Computed values

Calculations on Zn5Se3Cl4 (C2/m) with G0W0 from r2SCAN (with r2SCAN's spin-orbit coupling added) yield a theoretical lowest direct G₀W₀ quasiparticle gap including SOC of 3.96 eV and a theoretical E$_{g}$,dir − E$_{g}$ (G0W0+SOC) of 0.02 eV. Calculations on the (1 0 0) surface of orthorhombic FeLaC$_{2}$ (No. 38) with r2SCAN yield a surface formation energy of 1.54 J/m2. Calculations on NaMgScTeSe2 (R3m) (gap: G0W0) with the Bethe-Salpeter equation (on r2SCAN's bands, from G0W0's gap) yield a theoretical lowest dipole-allowed excitonic transition energy (using the G_0W_0 gap) of 2.63 eV. Calculations on AgMnSe2 (R3m) with r2SCAN yield a crystallographic density D$_{x}$ of 6.10 g/cm³, a cohesive energy of 3.30 eV per atom and a density of states at the Fermi level of 0.401 per eV per atom. With r2SCAN, of the electrons alone, at long wavelengths, we obtain for Na8Al4Ta3NbO20 (P21/m) a refractive index of 1.910 and a n$_{max}$ − n$_{min}$ of 0.104. Calculations on cubic Ga$_{2}$Pd (No. 225) (spin-orbit: if heavy) with linear response in r2SCAN yield an electron-phonon coupling constant of 0.83. With r2SCAN, we obtain for HfZr3O8 (P1) a clamped-ion permittivity ε$_{∞}$ computed with the r2SCAN functional of 4.96. With r2SCAN, we obtain for 2H-tin disulfide (carriers: electrons, per-atom: 0.05) a r2SCAN superconducting T$_{c}$ for n-type doping of 0.05 electrons/atom of 5.7 K, a r2SCAN-based critical temperature for superconductivity in anisotropic theory under n-type doping of 0.05 electrons per atom of 5.7 K, a r2SCAN electron-phonon coupling constant λ at a doping of 0.05 electrons per atom of 0.62 and a logarithmic average phonon frequency ω$_{log}$ at a doping of 0.05 electrons per atom in r2SCAN of 20.9 meV. Calculations on triclinic Ti$_{3}$Cu$_{3}$Li$_{5}$GeO$_{12}$ (No. 2) with r2SCANh yield a static dielectric constant of 20.3. With r2SCAN+rVV10, we obtain for orthorhombic Al$_{4}$As$_{2}$S$_{3}$ (No. 36) a bulk modulus of 46 GPa. Calculations on Ti4Ag9C3 (P2/m) with PBEsol yield a crystallographic density D$_{x}$ of 8.58 g/cm³, a formation energy with respect to competing phases of 30 meV atom⁻¹ and a density of states at the Fermi level of 0.32 per eV per atom. With r2SCAN, we obtain for orthorhombic Pt$_{4}$Mg$_{3}$Sc (No. 51) a theoretical E$_{gap}$ of 0.00 eV.